| crystal | space group | system | theory | remark | binding energy to the dislocation (positive if they attract, charge 0) [eV] |
|---|---|---|---|---|---|
| Si | Fd-3m | interstitial W at the perfect screw dislocation, Burgers vector 1/2⟨110⟩, line along ⟨110⟩, core structure: glide set, reconstructed with a double period, one defect per 15.4 Å of line | DFT (r2SCAN) | this method missed its lab check | 0.92 |